Q: What does r2SCAN give for Zr₅Zn₄ (P6₃/mcm, no. 193)?
A: The volume per atom is 19.1 Å³/atom.

Q: What does the study of a defect (r²SCAN, against HSE06's band edges) give for a zinc-on-germanium antisite in Zn₂SnGeAs₄ (I4̄, no. 82)?
A: The formation energy of the defect with the Fermi level at mid-gap, under growth conditions that favour it is 0.47 eV.

Task: estimate the r2SCAN result for UCoAl (P6̄2m, no. 189).
Answer: net spin moment 0.55 Bohr magnetons per atom

Task: estimate the r2SCAN result for the half-Heusler ScPtSb(331) surface (remark: may be polar).
Answer: surface formation energy 1.49 J/m^2

Q: What does HSE06 give for MgBeTe2 (I-42d)?
A: The calculated lowest direct bandgap is 2.87 eV.

Task: estimate the r2SCAN result for half-Heusler TiRhSb (F4̄3m, no. 216).
Answer: ρ 7.94 g/cm^3, decomposition energy ΔE_d (compound minus competing phases) -271 meV/atom and energy of cohesion 5.14 eV atom⁻¹

Q: What does r²SCAN+rVV10 give for chalcopyrite AgAlS₂ (I4̄2d, no. 122)?
A: The shear modulus of elasticity is 19 GPa and the Young's modulus is 52 GPa.

Task: estimate the r²SCAN+rVV10 result for Al₂Se₃ (P3̄m1, no. 164).
Answer: area-normalized exfoliation energy 16.9 meV/Å²

Task: estimate the vdW-DF3-opt2 result for Sc₂Cl₃ (C2/m, no. 12).
Answer: area-normalized exfoliation energy 17.8 meV/Å²

Task: estimate the r2SCAN result for AlSiCN (Pmn2₁, no. 31).
Answer: volume per atom 10.4 Å³/atom

Q: What does rev-vdW-DF2 give for monoclinic NbTe₂?
A: The ρ is 7.35 g/cm^3, the decomposition energy ΔE_d (compound minus competing phases) is -53 meV/atom and the total density of states (TDOS) at E_F is 0.40 per eV per atom.
Measurements on NbTe2 (C2/m) find a density of 7.37 g/cm³ (monoclinic, distorted octahedral).

Task: estimate the the study of doping limits (r²SCAN+rVV10, against HSE06's band edges) result for BaSnS₂ (P2₁/c, no. 14).
Answer: n-type pinning energy below the CBM 0.453 eV

Q: What does a hydrogen-like model (on r²SCAN's band mass) give for the hydrogen interstitial in Zn₂GaO₂N (Cmc2₁, no. 36) (remark: a hydrogen-like estimate)?
A: The donor ionization energy ΔE_D from the conduction band edge is 0.03 eV and the deepest defect level measured from the nearest band edge is 0.03 eV.

Task: estimate the r2SCAN result for Mg₂In₂Te₅ (P3̄m1, no. 164).
Answer: calculated band gap 0.81 eV

Q: What does HSE06 with spin-orbit coupling give for PtGeS (Pca2₁, no. 29)?
A: The E_g,dir − E_g (HSE06+SOC) is 0.56 eV and the decrease in the HSE06 bandgap on including SOC is -0.01 eV.

Task: estimate the r2SCAN result for CuAlSeS (Cc).
Answer: volume per atom 19.9 Å³/atom